| Crystal | Case | Functional | Remark | Nuclear quadrupole coupling constant C_Q of ⁷¹Ga [MHz] | EFG asymmetry parameter η |
|---|---|---|---|---|---|
| amorphous InGaZnO4 with a low mass density of 5.53 g cm⁻³ | Ga atom (bonded to 4 O at 1.81 to 1.89 Å), quenched, defect-free, sample ID 8 | r²SCAN | such values missed their lab check; a learned potential made the glass | -16.5 | 0.57 |